With r2SCAN, we obtain for EuCoO2 in P4/mmm a theoretical density of 8.21 g/cm3, an E_compound − E_competing phases of 147 meV per atom, a cohesion energy of 5.28 eV per atom and an electronic DOS g(E_F) of 1.08 per eV per atom.
Calculations on NaLiMnO2 in P3m1 with r2SCAN yield a theoretical density of 3.49 g/cm3, an E_compound − E_competing phases of 49 meV per atom and a cohesion energy of 4.11 eV per atom.
With r²SCAN+rVV10, we obtain for TlLu2AgSe4 in R-3m a theoretical density of 8.06 g/cm3, an E_compound − E_competing phases of 3 meV per atom and a cohesion energy of 4.62 eV per atom.
With r2SCAN, we obtain for TaAuZn in F-43m a theoretical density of 13.17 g/cm3, an E_compound − E_competing phases of 289 meV per atom and a cohesion energy of 4.19 eV per atom.